[PBE] beryllium boride BeB2 (Cmcm): net moment = 0.00 μB/atom
[HSE06] KNaCu4P2 (R3m): net moment = 0.00 μB/atom
[PBE] Nd2SnS5 (Pbam) (remark: 4f moments left out): net moment = 0.00 μB/atom
[r2SCAN] intermetallic Hf5NiSn3 (P63/mcm): net moment = 0.00 μB/atom
[r2SCAN] intermetallic GdPtAl (Pnma): net moment = 0.00 μB/atom
[r2SCAN] iridium germanide IrGe4 (P3121): net moment = 0.00 μB/atom
[r2SCAN] cesium zinc fluoride Cs2ZnF4 (I4/mmm): net moment = 0.00 μB/atom
[r2SCAN] MgPt2Cd (P4/mmm): net moment = 0.00 μB/atom
[r²SCAN0] beta-B2O3 (Cmc21): net moment = 0.00 μB/atom
[r2SCAN] intermetallic Fe2Al5 (C2/m): net moment = 0.00 μB/atom
[PBE] indium vanadium iodide In2VI4 (Pbam): net moment = 0.43 μB/atom
[PBE] Gd2MnCl (P63/mmc): net moment = 3.83 μB/atom